Calculated properties

Task: estimate the harmonic transition-state theory on RPBE//rev-vdW-DF2 result for the reaction Mo(NH3)(Cp)* → Mo(NH3)* + (Cp)* on Mo/N-terminated β-Mo2N(001) (remark: DFT didn't follow the whole path).
Answer: log10(kf/s⁻¹) at 200 °C 0.5, log10(kf/s⁻¹) at 300 °C 2.6, log10(kf/s⁻¹) at 400 °C 4.1 and log10 of the site-normalized backward rate constant in s⁻¹ at unit coverages, 300 °C 4.4

Q: What does r2SCAN give for a substitutional Cl dopant in silicon (Si) (net spin 0 μB at charge +1 and 1 μB at charge 0) (remark: the spin is unsure; may be a broken-symmetry spin state; this method missed its lab check)?
A: The (+1/0) defect level above the top of the valence band is 0.47 eV and the (+1/0) defect level below the bottom of the conduction band is 0.30 eV.